| Formula | Space group | System | Theory | Result | observed |
|---|---|---|---|---|---|
| chalcopyrite CuInS2 | I-42d | (110) surface, 3.9 Å film | DFT-PBEsol | VBM depth below vacuum 5.46 eV | CuInS2 (I-42d): ionisation energy 5.05 eV |
| Y2Sc2Si3 | P-6m2, #187 | (11-20) surface plane, 4.7 Å thick film | PET-OMat-S (machine-learned potential) | specific surface energy 0.93 J/m² | - |
| Pt | Fm-3m | (001) surface, 7.8 Å film | DFT (LDA) | specific surface energy 2.40 J/m² | Pt (Fm-3m): mean surface energy 2.28 J/m² (solid at melting point) |
| WMoSi4 | Cmmm, #65 | - | MACE-MPA-0 (machine-learned potential) | V/N 13.5 A^3/atom | - |